Cs₆TeSF₂ in Fm3̄m, #225 / SevenNet-0+D3(BJ) (machine-learned potential) (remark: doubtful: the cell and its end members may not have kept one structure) / excess enthalpy over a mechanical mixture of Pm3̄m Cs₃TeF and Pm3̄m Cs₃SF: 5.784 meV per atom